Calculated properties

At the r²SCAN level, cubic SnSrF6 (0 0 1) (space group Fm-3m) (film thickness 8.7 Å) shows a computed minimum vertical band gap of 6.339 eV.
According to PET-OMat-S (machine-learned potential), the (110) surface of WPtNi (space group I4mm) (3.8 Å film) has a surface formation energy of 2.39 J/m2.
According to PET-OMat-S (machine-learned potential), a neutral vacancy on the calcium sublattice (VCa) in monoclinic calcium metatantalate (space group C2/m) (36-atom cell, μ_i = μ_i(pure element)) has an energy of formation of 10.76 eV.
At the r²SCAN level, Pt3Cu2 (space group C2/m) shows a mean density of states in a window of roughly ±0.4 eV centred on E_F of 0.734 states/eV per atom.
According to HSEsol, Y2CI2 (space group R-3m) has a computed band gap of 1.09 eV.
According to HISS, tetragonal PtGdSi (1 1 0) (space group I41md) (film thickness 7.2 Å) (remark: doubtful: it includes the strain energy of another functional's geometry) has a surface formation energy of 1.41 J/m2.
According to HSE06, monoclinic V5Ta (space group P2/m) (remark: doubtful: it relaxed to a cell whose proportions differ from the given one's by over 8%) has an average volume per atom of 14.0 Å³/atom.
At the TM level, NbW (space group P4/nmm) shows a mean density of states in a window of roughly ±0.2 eV centred on E_F of 0.628 states/eV per atom and an average v_F of 6.923 10⁵ m/s.
At the r²SCAN level, a neutral vacancy on the silicon sublattice (VSi) (next to 3 C and 1 Ge) in trigonal ordered Ge2.5Si2.5C (space group P3m1) (36 atoms/cell) shows a mean radial shift ⟨Δr⟩ of the defect's first neighbours (negative if inward) of 0.357 Å and a maximum change in position of a host atom of 0.688 Å.
At the MACE-MPA-0 (machine-learned potential) level, tetragonal ordered Hf0.8Zr0.2C (space group I4/m) shows an average volume per atom of 12.7 Å³/atom.
According to r²SCAN-L, a ruthenium-for-hafnium substitution (RuHf) in cotunnite hafnium oxide (space group Pnma) (substituted fraction x = 1/8) (remark: doubtful: it includes the strain energy of another functional's geometry) has a substitutional energy of 9.23 eV.
According to r²SCAN, rhombohedral Ag2CaLi2P2 (10-11) (space group R-3m) (film thickness 7.3 Å) has a surface formation energy of 0.93 J/m2.